DFT results

Task: estimate the rev-vdW-DF2 result for AsOFCl2 [P21/c] (remark: doubtful).
Answer: directional harmonic mean hole mass ⟨1/m_h*⟩⁻¹ 5.928 m₀

Task: estimate the r2SCAN result for monoclinic SnLi₂GeS₄ [Cm] (remark: doubtful).
Answer: directional harmonic mean hole mass ⟨1/m_h*⟩⁻¹ 0.675 m₀

Task: estimate the PBEsol+U result for cubic Sc₄ZnMnSe₈ [F4̄3m] (remark: doubtful: the gap is so narrow that the bands may be inverted).
Answer: directional harmonic mean hole mass ⟨1/m_h*⟩⁻¹ 0.283 m₀

Q: What does vdW-DF give for tetragonal SnGaLiSe₄ [I4̄]?
A: The directional harmonic mean hole mass ⟨1/m_h*⟩⁻¹ is 0.487 m₀.

Q: What does r²SCAN-L give for monoclinic Tl₄HClBr₂ [P2/m] (on the lattice of Cs4HClBr2) (remark: doubtful)?
A: The directional harmonic mean hole mass ⟨1/m_h*⟩⁻¹ is 2.147 m₀.

Q: What does PBEsol give for rhombohedral Be₂SrNa₂F₈ [R3̄m] (+2.4% shear strain between [11-20] and [1-100]) (remark: doubtful: the cell's symmetry or starting geometry may have kept it from a lower structure)?
A: The directional harmonic mean hole mass ⟨1/m_h*⟩⁻¹ is 4.328 m₀ and the strain energy per atom is 0.127 meV/atom.

When ZnTe (F-43m) is measured, the shear modulus is 23.5 GPa and the Young's modulus is 61 GPa (literature aggregate value). When ZnTe (zincblende, F-43m) is measured, the hole mass is 0.6 m_e.
Task: estimate the LDA result for rhombohedral zinc telluride [R3̄m].
Answer: directional harmonic mean hole mass ⟨1/m_h*⟩⁻¹ 0.384 m₀, polycrystalline shear modulus in the Voigt-Reuss-Hill approximation 17.85 GPa, VRH Young's modulus 45.37 GPa, C11 83.55 GPa and C12 28.32 GPa

Q: What does rVV10 give for triclinic C₁₀H₆O₂ [P1̄] (remark: doubtful)?
A: The directional harmonic mean hole mass ⟨1/m_h*⟩⁻¹ is 1.590 m₀.

Task: estimate the rSCAN result for tetragonal Hf₃Sr₄O₁₀ [I4/mmm] (at 15 GPa).
Answer: directional harmonic mean hole mass ⟨1/m_h*⟩⁻¹ 1.319 m₀

Q: What does AM05 give for orthorhombic lead(II) titanate [Amm2]?
A: The directional harmonic mean hole mass ⟨1/m_h*⟩⁻¹ is 0.445 m₀.

Q: What does rev-vdW-DF2 give for ZrSn2S4Se2 [C2/m] (remark: doubtful: the gap is so narrow that the bands may be inverted)?
A: The directional harmonic mean hole mass ⟨1/m_h*⟩⁻¹ is 0.569 m₀.

Task: estimate the MVS result for rhombohedral Al₆Si₅ [R3̄c].
Answer: directional harmonic mean hole mass ⟨1/m_h*⟩⁻¹ 0.373 m₀

Task: estimate the SG4 result for rhombohedral ZnBa₃O₄ [R3̄c].
Answer: directional harmonic mean hole mass ⟨1/m_h*⟩⁻¹ 0.993 m₀

Task: estimate the r2SCAN result for rhombohedral Al₄ZnAs₄S [R3m].
Answer: directional harmonic mean hole mass ⟨1/m_h*⟩⁻¹ 0.338 m₀, polycrystalline shear modulus in the Voigt-Reuss-Hill approximation 42.77 GPa, VRH Young's modulus 107.8 GPa, C11 140.0 GPa and C12 46.13 GPa

Task: estimate the r2SCAN result for tetragonal AlIn₄Sb₄As [I4̄m2] (remark: doubtful: the gap is so narrow that the bands may be inverted).
Answer: directional harmonic mean hole mass ⟨1/m_h*⟩⁻¹ 0.054 m₀

Q: What does HSE06+D3(BJ) give for C2H8ClNOPb [P-1] (remark: doubtful)?
A: The directional harmonic mean hole mass ⟨1/m_h*⟩⁻¹ is 6.178 m₀.